First-principles data

compound; space group; functional; result
Ru₂ScSi₂; I4/mmm, no. 139; DFT-r2SCAN; "dNN(Ru–Si) 2.34 Å; dNN(Sc–Ru) 3.10 Å"
Ca₂Ga₄Pd₃; Cmce, no. 64; DFT-r2SCAN; "dNN(Pd–Ga) 2.55 Å; dNN(Ca–Pd) 3.05 Å"